WC predicts that MnRu₅Ga₄ (space group P4/mmm, No. 123) has a magnetic moment per atom of 0.22 Bohr magnetons per atom.